Simulation summary

## triclinic LiGaMo2O8 (#2), holes
r2SCAN + spin-orbit coupling results
remark: The holes are so heavy that they may hop rather than move in bands, which the calculation assumes
Seebeck coefficient S at T = 900 K and doping concentration 1e+18 cm⁻³: 886 μV/K
Seebeck coefficient S at T = 900 K and doping concentration 1e+19 cm⁻³: 688 μV/K
Seebeck coefficient S at T = 900 K and doping concentration 1e+20 cm⁻³: 490 μV/K
Seebeck coefficient S at T = 900 K and doping concentration 1e+21 cm⁻³: 293 μV/K

## HT-TiPtGe (#62), CB electrons
r2SCAN + spin-orbit coupling results
remark: The undoped crystal's own electrons and holes change the coefficient by 10 μV/K or more up to 10²⁰ per cm³ at 300 K, up to 10²¹ at 600 K and up to 10²¹ at 900 K, and the second set's often at heavier doping and lower temperature too. Those values, of which some even have their sign reversed, hang on the overlap, and on giving electrons and holes the same relaxation time. HSE06 gives these bands no gap
Seebeck coefficient S at T = 900 K and doping concentration 1e+18 cm⁻³: 12 μV/K
Seebeck coefficient S at T = 900 K and doping concentration 1e+19 cm⁻³: 11 μV/K
Seebeck coefficient S at T = 900 K and doping concentration 1e+20 cm⁻³: 5 μV/K
Seebeck coefficient S at T = 900 K and doping concentration 1e+21 cm⁻³: -39 μV/K

## tetragonal BaPt2S3 (#92), CB electrons
r2SCAN + spin-orbit coupling results
remark: The undoped crystal's own electrons and holes change the coefficient by 10 μV/K or more up to 10¹⁸ per cm³ at 900 K, and the second set's often at heavier doping and lower temperature too. Those values hang on the gap, and on giving electrons and holes the same relaxation time. r2SCAN usually makes a gap too narrow. HSE06 gives these bands a gap of 2.06 eV
Seebeck coefficient S at T = 900 K and doping concentration 1e+18 cm⁻³: -709 μV/K
Seebeck coefficient S at T = 900 K and doping concentration 1e+19 cm⁻³: -552 μV/K
Seebeck coefficient S at T = 900 K and doping concentration 1e+20 cm⁻³: -353 μV/K
Seebeck coefficient S at T = 900 K and doping concentration 1e+21 cm⁻³: -153 μV/K

## triclinic Sr3Al3N5 (#2), holes
HSE06 + spin-orbit coupling results
Seebeck coefficient S at T = 900 K and doping concentration 1e+18 cm⁻³: 768 μV/K
Seebeck coefficient S at T = 900 K and doping concentration 1e+19 cm⁻³: 569 μV/K
Seebeck coefficient S at T = 900 K and doping concentration 1e+20 cm⁻³: 371 μV/K
Seebeck coefficient S at T = 900 K and doping concentration 1e+21 cm⁻³: 172 μV/K

## orthorhombic BaCu4S3 (#63), holes
HSE06 + spin-orbit coupling results
Seebeck coefficient S at T = 900 K and doping concentration 1e+18 cm⁻³: 533 μV/K
Seebeck coefficient S at T = 900 K and doping concentration 1e+19 cm⁻³: 398 μV/K
Seebeck coefficient S at T = 900 K and doping concentration 1e+20 cm⁻³: 211 μV/K
Seebeck coefficient S at T = 900 K and doping concentration 1e+21 cm⁻³: 81 μV/K

## chalcostibite copper antimony disulfide (#62), holes
r2SCAN + spin-orbit coupling results
remark: The undoped crystal's own electrons and holes change the coefficient by 10 μV/K or more up to 10¹⁹ per cm³ at 900 K, and the second set's often at heavier doping and lower temperature too. Those values, of which some even have their sign reversed, hang on the gap, and on giving electrons and holes the same relaxation time. r2SCAN usually makes a gap too narrow. HSE06 gives these bands a gap of 1.60 eV
Seebeck coefficient S at T = 900 K and doping concentration 1e+18 cm⁻³: -126 μV/K
Seebeck coefficient S at T = 900 K and doping concentration 1e+19 cm⁻³: 535 μV/K
Seebeck coefficient S at T = 900 K and doping concentration 1e+20 cm⁻³: 400 μV/K
Seebeck coefficient S at T = 900 K and doping concentration 1e+21 cm⁻³: 208 μV/K

## rhombohedral Ba3SrY2Sb2O12 (#146), CB electrons
HSE06 + spin-orbit coupling results
Seebeck coefficient S at T = 900 K and doping concentration 1e+18 cm⁻³: -550 μV/K
Seebeck coefficient S at T = 900 K and doping concentration 1e+19 cm⁻³: -356 μV/K
Seebeck coefficient S at T = 900 K and doping concentration 1e+20 cm⁻³: -189 μV/K
Seebeck coefficient S at T = 900 K and doping concentration 1e+21 cm⁻³: -87 μV/K

## alpha-lithium boron nitride, CB electrons
r2SCAN + spin-orbit coupling results
Seebeck coefficient S at T = 900 K and doping concentration 1e+18 cm⁻³: -698 μV/K
Seebeck coefficient S at T = 900 K and doping concentration 1e+19 cm⁻³: -500 μV/K
Seebeck coefficient S at T = 900 K and doping concentration 1e+20 cm⁻³: -305 μV/K
Seebeck coefficient S at T = 900 K and doping concentration 1e+21 cm⁻³: -131 μV/K

## rhombohedral CaMgS2 (#166), CB electrons
r2SCAN + spin-orbit coupling results
Seebeck coefficient S at T = 900 K and doping concentration 1e+18 cm⁻³: -653 μV/K
Seebeck coefficient S at T = 900 K and doping concentration 1e+19 cm⁻³: -455 μV/K
Seebeck coefficient S at T = 900 K and doping concentration 1e+20 cm⁻³: -261 μV/K
Seebeck coefficient S at T = 900 K and doping concentration 1e+21 cm⁻³: -99 μV/K

## α-magnesium sulfate, CB electrons
HSE06 + spin-orbit coupling results
Seebeck coefficient S at T = 900 K and doping concentration 1e+18 cm⁻³: -545 μV/K
Seebeck coefficient S at T = 900 K and doping concentration 1e+19 cm⁻³: -348 μV/K
Seebeck coefficient S at T = 900 K and doping concentration 1e+20 cm⁻³: -164 μV/K

## Li2(BF4)F (I41/amd), holes
r2SCAN + spin-orbit coupling results
remark: The holes are so heavy that they may hop rather than move in bands, which the calculation assumes
Seebeck coefficient S at T = 900 K and doping concentration 1e+18 cm⁻³: 943 μV/K
Seebeck coefficient S at T = 900 K and doping concentration 1e+19 cm⁻³: 744 μV/K
Seebeck coefficient S at T = 900 K and doping concentration 1e+20 cm⁻³: 546 μV/K
Seebeck coefficient S at T = 900 K and doping concentration 1e+21 cm⁻³: 347 μV/K

## rhombohedral lithium chromate (Li2CrO4) (#148), holes
r2SCAN + spin-orbit coupling results
remark: The holes are so heavy that they may hop rather than move in bands, which the calculation assumes
Seebeck coefficient S at T = 900 K and doping concentration 1e+18 cm⁻³: 858 μV/K
Seebeck coefficient S at T = 900 K and doping concentration 1e+19 cm⁻³: 660 μV/K
Seebeck coefficient S at T = 900 K and doping concentration 1e+20 cm⁻³: 461 μV/K
Seebeck coefficient S at T = 900 K and doping concentration 1e+21 cm⁻³: 262 μV/K

## inverse perovskite Sr3PbO, CB electrons
r2SCAN + spin-orbit coupling results
remark: The undoped crystal's own electrons and holes change the coefficient by 10 μV/K or more up to 10¹⁹ per cm³ at 300 K, up to 10²⁰ at 600 K and up to 10²⁰ at 900 K, and the second set's often at heavier doping and lower temperature too. Those values, of which some even have their sign reversed, hang on the gap, and on giving electrons and holes the same relaxation time. r2SCAN usually makes a gap too narrow. HSE06 gives these bands a gap of 0.02 eV
Seebeck coefficient S at T = 900 K and doping concentration 1e+18 cm⁻³: 29 μV/K
Seebeck coefficient S at T = 900 K and doping concentration 1e+19 cm⁻³: 6 μV/K
Seebeck coefficient S at T = 900 K and doping concentration 1e+20 cm⁻³: -115 μV/K
Seebeck coefficient S at T = 900 K and doping concentration 1e+21 cm⁻³: -72 μV/K

## monoclinic IrAsS4 (#12), CB electrons
HSE06 + spin-orbit coupling results
Seebeck coefficient S at T = 900 K and doping concentration 1e+18 cm⁻³: -447 μV/K
Seebeck coefficient S at T = 900 K and doping concentration 1e+19 cm⁻³: -317 μV/K
Seebeck coefficient S at T = 900 K and doping concentration 1e+20 cm⁻³: -154 μV/K
Seebeck coefficient S at T = 900 K and doping concentration 1e+21 cm⁻³: -86 μV/K

## tetragonal CaRu2As2 (#139), CB electrons
r2SCAN + spin-orbit coupling results
remark: The undoped crystal's own electrons and holes change the coefficient by 10 μV/K or more up to 10²¹ per cm³ at 300 K, up to 10²¹ at 600 K and up to 10²¹ at 900 K, and the second set's often at heavier doping and lower temperature too. Those values hang on the overlap, and on giving electrons and holes the same relaxation time. r2SCAN can close a real gap. HSE06 gives these bands no gap
Seebeck coefficient S at T = 900 K and doping concentration 1e+18 cm⁻³: -4 μV/K
Seebeck coefficient S at T = 900 K and doping concentration 1e+19 cm⁻³: -4 μV/K
Seebeck coefficient S at T = 900 K and doping concentration 1e+20 cm⁻³: -4 μV/K
Seebeck coefficient S at T = 900 K and doping concentration 1e+21 cm⁻³: -3 μV/K

## triclinic Na2Mg(SeO4)2·2H2O (#2), CB electrons
HSE06 + spin-orbit coupling results
Seebeck coefficient S at T = 900 K and doping concentration 1e+18 cm⁻³: -554 μV/K
Seebeck coefficient S at T = 900 K and doping concentration 1e+19 cm⁻³: -357 μV/K
Seebeck coefficient S at T = 900 K and doping concentration 1e+20 cm⁻³: -172 μV/K

## monoclinic BaAl2P2 (#14), CB electrons
HSE06 + spin-orbit coupling results
Seebeck coefficient S at T = 900 K and doping concentration 1e+18 cm⁻³: -711 μV/K
Seebeck coefficient S at T = 900 K and doping concentration 1e+19 cm⁻³: -514 μV/K
Seebeck coefficient S at T = 900 K and doping concentration 1e+20 cm⁻³: -318 μV/K
Seebeck coefficient S at T = 900 K and doping concentration 1e+21 cm⁻³: -141 μV/K

## hexagonal lanthanum oxide, holes
HSE06 + spin-orbit coupling results
Seebeck coefficient S at T = 900 K and doping concentration 1e+18 cm⁻³: 879 μV/K
Seebeck coefficient S at T = 900 K and doping concentration 1e+19 cm⁻³: 681 μV/K
Seebeck coefficient S at T = 900 K and doping concentration 1e+20 cm⁻³: 483 μV/K
Seebeck coefficient S at T = 900 K and doping concentration 1e+21 cm⁻³: 285 μV/K

## orthorhombic strontium scandate (SrSc2O4) (#62), CB electrons
HSE06 + spin-orbit coupling results
Seebeck coefficient S at T = 900 K and doping concentration 1e+18 cm⁻³: -624 μV/K
Seebeck coefficient S at T = 900 K and doping concentration 1e+19 cm⁻³: -426 μV/K
Seebeck coefficient S at T = 900 K and doping concentration 1e+20 cm⁻³: -234 μV/K
Seebeck coefficient S at T = 900 K and doping concentration 1e+21 cm⁻³: -80 μV/K

## NbOBr3 (P-421m), electrons
HSE06 + spin-orbit coupling results
remark: The electrons are so heavy that they may hop rather than move in bands, which the calculation assumes
Seebeck coefficient S at T = 900 K and doping concentration 1e+18 cm⁻³: -799 μV/K
Seebeck coefficient S at T = 900 K and doping concentration 1e+19 cm⁻³: -601 μV/K
Seebeck coefficient S at T = 900 K and doping concentration 1e+20 cm⁻³: -403 μV/K
Seebeck coefficient S at T = 900 K and doping concentration 1e+21 cm⁻³: -212 μV/K

## orthorhombic silicon monosulfide (SiS) (#36), holes
HSE06 + spin-orbit coupling results
Seebeck coefficient S at T = 900 K and doping concentration 1e+18 cm⁻³: 394 μV/K
Seebeck coefficient S at T = 900 K and doping concentration 1e+19 cm⁻³: 397 μV/K
Seebeck coefficient S at T = 900 K and doping concentration 1e+20 cm⁻³: 210 μV/K
Seebeck coefficient S at T = 900 K and doping concentration 1e+21 cm⁻³: 69 μV/K

## γ-germanium selenide, CB electrons
HSE06 + spin-orbit coupling results
Seebeck coefficient S at T = 900 K and doping concentration 1e+18 cm⁻³: -100 μV/K
Seebeck coefficient S at T = 900 K and doping concentration 1e+19 cm⁻³: -137 μV/K
Seebeck coefficient S at T = 900 K and doping concentration 1e+20 cm⁻³: -238 μV/K
Seebeck coefficient S at T = 900 K and doping concentration 1e+21 cm⁻³: -114 μV/K

## monoclinic cadmium pyrovanadate (Cd2V2O7) (#12), holes
HSE06 + spin-orbit coupling results
Seebeck coefficient S at T = 900 K and doping concentration 1e+18 cm⁻³: 802 μV/K
Seebeck coefficient S at T = 900 K and doping concentration 1e+19 cm⁻³: 604 μV/K
Seebeck coefficient S at T = 900 K and doping concentration 1e+20 cm⁻³: 406 μV/K
Seebeck coefficient S at T = 900 K and doping concentration 1e+21 cm⁻³: 216 μV/K

## rhombohedral Sr3GeN3 (#148), CB electrons
r2SCAN + spin-orbit coupling results
remark: The undoped crystal's own electrons and holes change the coefficient by 10 μV/K or more up to 10¹⁹ per cm³ at 600 K and up to 10²⁰ at 900 K, and the second set's often at heavier doping and lower temperature too. Those values hang on the gap, and on giving electrons and holes the same relaxation time. r2SCAN usually makes a gap too narrow. HSE06 gives these bands a gap of 0.79 eV
Seebeck coefficient S at T = 900 K and doping concentration 1e+18 cm⁻³: -54 μV/K
Seebeck coefficient S at T = 900 K and doping concentration 1e+19 cm⁻³: -129 μV/K
Seebeck coefficient S at T = 900 K and doping concentration 1e+20 cm⁻³: -224 μV/K
Seebeck coefficient S at T = 900 K and doping concentration 1e+21 cm⁻³: -79 μV/K

## Sr3CaTi4O12 (C2), holes
HSE06 + spin-orbit coupling results
Seebeck coefficient S at T = 900 K and doping concentration 1e+18 cm⁻³: 839 μV/K
Seebeck coefficient S at T = 900 K and doping concentration 1e+19 cm⁻³: 641 μV/K
Seebeck coefficient S at T = 900 K and doping concentration 1e+20 cm⁻³: 442 μV/K
Seebeck coefficient S at T = 900 K and doping concentration 1e+21 cm⁻³: 246 μV/K

## orthorhombic La2SiO4Se (#57), holes
r2SCAN + spin-orbit coupling results
Seebeck coefficient S at T = 900 K and doping concentration 1e+18 cm⁻³: 738 μV/K
Seebeck coefficient S at T = 900 K and doping concentration 1e+19 cm⁻³: 539 μV/K
Seebeck coefficient S at T = 900 K and doping concentration 1e+20 cm⁻³: 341 μV/K
Seebeck coefficient S at T = 900 K and doping concentration 1e+21 cm⁻³: 138 μV/K

## monoclinic Sc4SeS5 (#12), holes
r2SCAN + spin-orbit coupling results
remark: The undoped crystal's own electrons and holes change the coefficient by 10 μV/K or more up to 10¹⁹ per cm³ at 600 K and up to 10²⁰ at 900 K, and the second set's often at heavier doping and lower temperature too. Those values, of which some even have their sign reversed, hang on the gap, and on giving electrons and holes the same relaxation time. r2SCAN usually makes a gap too narrow. HSE06 gives these bands a gap of 0.95 eV
Seebeck coefficient S at T = 900 K and doping concentration 1e+18 cm⁻³: -136 μV/K
Seebeck coefficient S at T = 900 K and doping concentration 1e+19 cm⁻³: -48 μV/K
Seebeck coefficient S at T = 900 K and doping concentration 1e+20 cm⁻³: 281 μV/K
Seebeck coefficient S at T = 900 K and doping concentration 1e+21 cm⁻³: 154 μV/K

## MgInF3 (C2/m), holes
HSE06 + spin-orbit coupling results
Seebeck coefficient S at T = 900 K and doping concentration 1e+18 cm⁻³: 766 μV/K
Seebeck coefficient S at T = 900 K and doping concentration 1e+19 cm⁻³: 568 μV/K
Seebeck coefficient S at T = 900 K and doping concentration 1e+20 cm⁻³: 370 μV/K
Seebeck coefficient S at T = 900 K and doping concentration 1e+21 cm⁻³: 175 μV/K

## tetragonal BaRh2Ge2 (#139), holes
HSE06 + spin-orbit coupling results
Seebeck coefficient S at T = 900 K and doping concentration 1e+18 cm⁻³: 1 μV/K
Seebeck coefficient S at T = 900 K and doping concentration 1e+19 cm⁻³: 1 μV/K
Seebeck coefficient S at T = 900 K and doping concentration 1e+20 cm⁻³: 2 μV/K
Seebeck coefficient S at T = 900 K and doping concentration 1e+21 cm⁻³: 4 μV/K

## tetragonal La2GeWO8 (#82), holes
HSE06 + spin-orbit coupling results
Seebeck coefficient S at T = 900 K and doping concentration 1e+18 cm⁻³: 862 μV/K
Seebeck coefficient S at T = 900 K and doping concentration 1e+19 cm⁻³: 664 μV/K
Seebeck coefficient S at T = 900 K and doping concentration 1e+20 cm⁻³: 465 μV/K
Seebeck coefficient S at T = 900 K and doping concentration 1e+21 cm⁻³: 267 μV/K

## rhombohedral TlBS2 (#166), CB electrons
r2SCAN + spin-orbit coupling results
Seebeck coefficient S at T = 900 K and doping concentration 1e+18 cm⁻³: -678 μV/K
Seebeck coefficient S at T = 900 K and doping concentration 1e+19 cm⁻³: -479 μV/K
Seebeck coefficient S at T = 900 K and doping concentration 1e+20 cm⁻³: -280 μV/K
Seebeck coefficient S at T = 900 K and doping concentration 1e+21 cm⁻³: -81 μV/K

## wurtz-stannite AgCd2GaSe4 (#31), CB electrons
r2SCAN + spin-orbit coupling results
Seebeck coefficient S at T = 900 K and doping concentration 1e+18 cm⁻³: -356 μV/K
Seebeck coefficient S at T = 900 K and doping concentration 1e+19 cm⁻³: -176 μV/K
Seebeck coefficient S at T = 900 K and doping concentration 1e+20 cm⁻³: -61 μV/K